Computed values

* SrAg2Y in Fm-3m, on the lattice of SrMg2Y: r²SCAN density of states N(E) averaged over approximately E$_{F}$ ± 0.2 eV 0.884 states/eV per atom, average Fermi velocity 5.041 10⁵ m/s, orientationally averaged unscreened plasma frequency 4.897 eV, direction-averaged ρλ 12.43 10⁻¹⁶ Ω m²
* Zr$_{4}$B$_{2}$TeSe in #187: HISS density of states N(E) averaged over approximately E$_{F}$ ± 0.2 eV 0.366 states/eV per atom
* PbCu$_{2}$O$_{3}$ in #65: r²SCAN-L density of states N(E) averaged over approximately E$_{F}$ ± 0.2 eV 0.344 states/eV per atom
* C54 titanium digermanide in #70: AM05 density of states N(E) averaged over approximately E$_{F}$ ± 0.2 eV 0.365 states/eV per atom
* Ti$_{2}$AgAl$_{3}$ in #65, +1.5% biaxial strain in the (010) plane, other dimensions held: TPSS density of states N(E) averaged over approximately E$_{F}$ ± 0.2 eV 0.514 states/eV per atom
* ZrPb$_{2}$ in #63: SOGGA density of states N(E) averaged over approximately E$_{F}$ ± 0.2 eV 0.366 states/eV per atom
* NbTi2Mo in Fm-3m: r²SCAN-L density of states N(E) averaged over approximately E$_{F}$ ± 0.2 eV 1.930 states/eV per atom, average Fermi velocity 3.759 10⁵ m/s
* CuO in P42/mmc: BLYP density of states N(E) averaged over approximately E$_{F}$ ± 0.2 eV 0.571 states/eV per atom, average Fermi velocity 2.860 10⁵ m/s
* TiNb$_{2}$Mn$_{3}$ in #123, +1% uniaxial strain along [100]: AM05 density of states N(E) averaged over approximately E$_{F}$ ± 0.2 eV 0.694 states/eV per atom, spin polarization ratio near the Fermi energy -20.17 %, maximum local spin moment 0.257 μB
* AgCu$_{2}$SbTe$_{4}$ in #121, +1.5% biaxial strain in the (110) plane, other dimensions held: PBEsol+D3 density of states N(E) averaged over approximately E$_{F}$ ± 0.2 eV 0.326 states/eV per atom
* Sc$_{5}$Pd in #12: r²SCAN density of states N(E) averaged over approximately E$_{F}$ ± 0.2 eV 1.236 states/eV per atom
* Y$_{6}$AlGaN$_{2}$ in #225: LDA density of states N(E) averaged over approximately E$_{F}$ ± 0.2 eV 0.366 states/eV per atom
* HfZrCN in #51: LDA (VWN)+SOC density of states N(E) averaged over approximately E$_{F}$ ± 0.2 eV 0.411 states/eV per atom
* Rh$_{2}$CdZn$_{3}$ in #65: PBEsol density of states N(E) averaged over approximately E$_{F}$ ± 0.2 eV 0.328 states/eV per atom
* SnSiGe2 in Fmm2, +4.5% biaxial strain in the (010) plane: r²SCAN density of states N(E) averaged over approximately E$_{F}$ ± 0.2 eV 0.076 states/eV per atom, energy difference ΔE with respect to the unstrained lattice 34.30 meV/atom, average in-plane normal stress (+ tensile, − compressive) 4.424 GPa
* LaAuZn$_{2}$Ga in #119: rMS-RPBEl density of states N(E) averaged over approximately E$_{F}$ ± 0.2 eV 0.666 states/eV per atom
* CdZnGaAl2 in I4mm: r²SCAN-L density of states N(E) averaged over approximately E$_{F}$ ± 0.2 eV 0.238 states/eV per atom
* Ba3CaMg2 in P4/mmm: HSE06 density of states N(E) averaged over approximately E$_{F}$ ± 0.2 eV 0.966 states/eV per atom
* ZrNbCN in #51: AM05 density of states N(E) averaged over approximately E$_{F}$ ± 0.2 eV 0.241 states/eV per atom
* Sn3Ge2Si3 in P3m1, at 1.5 GPa: HSE06 density of states N(E) averaged over approximately E$_{F}$ ± 0.2 eV 0.104 states/eV per atom
* Pd2Tl3 in P-3m1: HSE03 density of states N(E) averaged over approximately E$_{F}$ ± 0.2 eV 0.257 states/eV per atom, Voigt–Reuss–Hill shear modulus 21.66 GPa, VRH Young's modulus 58.78 GPa, single-crystal elastic constant C11 89.69 GPa, single-crystal elastic constant C12 52.07 GPa, single-crystal elastic constant C13 52.27 GPa
* TiNb$_{2}$ in #65: r²SCAN density of states N(E) averaged over approximately E$_{F}$ ± 0.2 eV 1.517 states/eV per atom
* ZrCo2P2 in P-3m1: PBEsol density of states N(E) averaged over approximately E$_{F}$ ± 0.2 eV 0.829 states/eV per atom
* Ni$_{3}$In$_{2}$Ge in #191, on the lattice of Ni3In2Sn: r²SCAN+rVV10 density of states N(E) averaged over approximately E$_{F}$ ± 0.2 eV 0.464 states/eV per atom, spin polarization ratio near the Fermi energy -4.83 %, maximum local spin moment 0.225 μB
* Sc$_{3}$ZnN in #176: PBEsol+U density of states N(E) averaged over approximately E$_{F}$ ± 0.2 eV 0.601 states/eV per atom
* Ti$_{2}$CoAl$_{3}$ in #166: HSE06 density of states N(E) averaged over approximately E$_{F}$ ± 0.2 eV 0.524 states/eV per atom
* Hf$_{3}$NbC$_{2}$N$_{2}$ in #99: PBEsol density of states N(E) averaged over approximately E$_{F}$ ± 0.2 eV 0.279 states/eV per atom, Voigt–Reuss–Hill shear modulus 178.0 GPa, VRH Young's modulus 438.9 GPa, single-crystal elastic constant C11 489.7 GPa, single-crystal elastic constant C12 227.4 GPa, single-crystal elastic constant C13 109.9 GPa
* Ca$_{2}$LaCu in #99: LDA density of states N(E) averaged over approximately E$_{F}$ ± 0.2 eV 1.207 states/eV per atom, average Fermi velocity 2.233 10⁵ m/s
* MgHf$_{2}$C in #160: WC density of states N(E) averaged over approximately E$_{F}$ ± 0.2 eV 0.621 states/eV per atom, average Fermi velocity 3.229 10⁵ m/s
* BAl$_{3}$N$_{2}$P$_{2}$ in #156: LDA density of states N(E) averaged over approximately E$_{F}$ ± 0.2 eV 0.107 states/eV per atom
* MgHfIr$_{2}$ in #225, on the lattice of MgTiIr2: LDA density of states N(E) averaged over approximately E$_{F}$ ± 0.2 eV 0.079 states/eV per atom
* Lu2ZrInO in P4/mmm: HSEsol+SOC density of states N(E) averaged over approximately E$_{F}$ ± 0.2 eV 0.527 states/eV per atom